Calculated properties

Within r2SCAN+rVV10, the band of the wag of SiH2 bonded to C and Si (mixed with the rock of CH3 bonded to Si; one mode per cell) at the reacting site after the step SiH3CH3(g) → SiH2CH3* + H* (at the two atoms of one dimer (bare Si and bare Si)) on clean (2 × 1) Si(001) surface (simulation cell of 2.4 nm²) (remark: not checked against measurements; this method's intensities are noisy on Si and Ge, and weak ones by twofold or more; the product may have lower forms) is found to have an infrared intensity (per cell, field normal to the surface) of 7.2 km/mol. Within DFT (PBEsol), the band of the Si-O stretch of O bonded to Hf and Si (mixed with the symmetric Hf-O stretch of O bonded to Hf and Si; the higher in wavenumber of 2 such; one mode per cell) at the reacting site after the step Hf-O-H* + SiCl4 → Hf-O-SiCl3* + HCl (earlier: HfCl4 binds at O-H and loses Cl as HCl, then H2O replaces the grafted group's Cl with OH, releasing HCl (three times)) on Q³ α-cristobalite SiO₂(101) surface (4.9 SiOH nm⁻²) (simulation cell of 1.6 nm²) (remark: not checked against measurements; a dipole slope is far from the other methods'; the product may have lower forms; rough, from few k-points) is found to have an infrared intensity (per cell, summed over both in-plane directions) of 440 km/mol.